Relaxed structures from a DFT study of the etch step (*Ge)2GeBr2 → the surface without it + GeBr2(g) (GeBr2 leaving; once the site has reacted with 1 HBr) on Ge(100)-(2×1), with one H on each dimer atom

They can include metastable forms, forms that only their symmetry keeps from distorting, and reference structures, such as a clean host or a free molecule. Many lattices were held, and may come from another functional. Learned potentials proposed many of the starting structures, and made any amorphous part.

A slab (2 Br, 56 Ge and 24 H atoms), relaxed in r2SCAN+rVV10 with the first 32 atoms held:
82
Lattice="11.3135 0 0 0 11.3135 0 0 0 25" pbc="T T F"
H 3.677 0.849 6.007
H 9.331 0.846 6
H 4.808 1.98 6.007
H 10.467 1.982 6
H 0.846 3.674 6
H 6.505 3.677 6.007
H 1.982 4.811 6
H 7.637 4.808 6.007
H 3.674 6.503 6
H 9.334 6.505 6.007
H 4.811 7.639 6
H 10.465 7.637 6.007
H 0.849 9.334 6.007
H 6.503 9.331 6
H 1.98 10.465 6.007
H 7.639 10.467 6
Ge 2.828 0 6.937
Ge 8.485 0 6.937
Ge 0 2.828 6.937
Ge 5.657 2.828 6.937
Ge 2.828 5.657 6.937
Ge 8.485 5.657 6.937
Ge 0 8.485 6.937
Ge 5.657 8.485 6.937
Ge 1.414 1.414 8.352
Ge 7.071 1.414 8.352
Ge 4.243 4.243 8.352
Ge 9.899 4.243 8.352
Ge 1.414 7.071 8.352
Ge 7.071 7.071 8.352
Ge 4.243 9.899 8.352
Ge 9.899 9.899 8.352
Ge 11.289 0.024 9.768
Ge 2.838 2.843 9.768
Ge 8.517 2.798 9.766
Ge 0.007 5.643 9.757
Ge 5.629 5.685 9.77
Ge 2.851 8.464 9.766
Ge 8.47 8.475 9.768
Ge 5.671 11.306 9.758
Ge 4.281 1.435 11.144
Ge 7.073 4.242 11.089
Ge 9.881 7.034 11.144
Ge 1.414 9.901 11.094
Ge 1.432 4.261 11.203
Ge 7.052 9.881 11.205
Ge 9.9 1.414 11.278
Ge 4.238 7.078 11.277
Ge 2.836 0.007 12.46
Ge 5.717 2.866 12.537
Ge 8.449 5.599 12.535
Ge 11.308 8.479 12.462
Ge 0.041 2.887 12.664
Ge 2.783 5.681 12.712
Ge 5.635 8.531 12.719
Ge 8.426 11.274 12.666
Ge 1.492 1.374 13.97
Ge 4.238 4.155 14.004
Ge 7.165 7.075 14.011
Ge 9.942 9.822 13.973
Ge 7.018 1.442 14.055
Ge 9.88 4.302 14.051
Ge 1.32 7.181 14.056
Ge 4.137 10.003 14.058
H 9.975 1.347 14.937
Ge 0.463 10.854 15.202
Ge 5.119 0.546 15.321
Ge 3.332 2.294 15.304
Ge 8.899 2.424 15.26
Ge 5.69 5.621 15.306
Ge 10.781 6.197 15.319
Ge 9.027 7.978 15.309
Ge 2.212 9.107 15.289
H 2.935 2.704 16.741
Br 4.366 6.967 16.675
H 8.618 8.371 16.746
H 0.078 11.238 16.652
H 5.48 0.17 16.776
H 8.853 2.471 16.792
H 11.155 5.83 16.773
H 2.435 8.88 16.798
Br 6.829 4.438 16.969

A slab (55 Ge and 24 H atoms), relaxed in r2SCAN+rVV10 with the first 32 atoms held:
79
Lattice="11.3135 0 0 0 11.3135 0 0 0 25" pbc="T T F"
H 3.677 0.849 6.007
H 9.331 0.846 6
H 4.808 1.98 6.007
H 10.467 1.982 6
H 0.846 3.674 6
H 6.505 3.677 6.007
H 1.982 4.811 6
H 7.637 4.808 6.007
H 3.674 6.503 6
H 9.334 6.505 6.007
H 4.811 7.639 6
H 10.465 7.637 6.007
H 0.849 9.334 6.007
H 6.503 9.331 6
H 1.98 10.465 6.007
H 7.639 10.467 6
Ge 2.828 0 6.937
Ge 8.485 0 6.937
Ge 0 2.828 6.937
Ge 5.657 2.828 6.937
Ge 2.828 5.657 6.937
Ge 8.485 5.657 6.937
Ge 0 8.485 6.937
Ge 5.657 8.485 6.937
Ge 1.414 1.414 8.352
Ge 7.071 1.414 8.352
Ge 4.243 4.243 8.352
Ge 9.899 4.243 8.352
Ge 1.414 7.071 8.352
Ge 7.071 7.071 8.352
Ge 4.243 9.899 8.352
Ge 9.899 9.899 8.352
Ge 8.528 2.786 9.747
Ge 11.293 0.021 9.761
Ge 2.825 2.848 9.766
Ge 0.013 5.638 9.777
Ge 5.627 5.688 9.761
Ge 2.837 8.478 9.757
Ge 8.463 8.489 9.767
Ge 5.671 11.304 9.779
Ge 7.088 4.223 11.037
Ge 4.271 1.455 11.143
Ge 9.87 7.053 11.137
Ge 1.41 9.913 11.108
Ge 1.447 4.248 11.248
Ge 4.214 7.093 11.244
Ge 7.071 9.874 11.247
Ge 9.915 1.403 11.264
Ge 2.833 0.03 12.475
Ge 5.709 2.916 12.508
Ge 8.418 5.595 12.496
Ge 11.298 8.484 12.472
Ge 0.044 2.838 12.693
Ge 2.852 5.668 12.732
Ge 5.63 8.477 12.723
Ge 8.478 11.278 12.694
Ge 1.552 1.407 14.037
Ge 7.032 1.473 13.987
Ge 9.856 4.286 13.993
Ge 6.911 6.785 14.021
Ge 1.327 7.156 14.024
Ge 9.925 9.775 14.028
Ge 4.163 10.005 14.03
Ge 4.575 4.449 14.053
Ge 5.154 0.575 15.267
Ge 3.5 2.465 15.26
Ge 10.759 6.169 15.266
Ge 8.876 7.83 15.261
Ge 2.287 9.034 15.28
Ge 0.52 10.806 15.279
Ge 8.481 2.84 15.383
H 9.406 1.91 16.201
H 7.654 3.672 16.384
H 5.544 0.2 16.717
H 3.079 2.734 16.728
H 11.131 5.779 16.716
H 8.587 8.252 16.725
H 2.661 8.658 16.732
H 0.15 11.164 16.738
